{"compound": "Co3Cu", "space_group": "P-6m2", "method": "DFT-LDA", "theoretical E_gap [eV]": 0.00}
{"compound": "triclinic C28H12F4N4O2S2", "space_group": "P-1, no. 2", "system": "P = 3 GPa", "method": "HSE06+D3(BJ)", "theoretical E_gap [eV]": 0.76}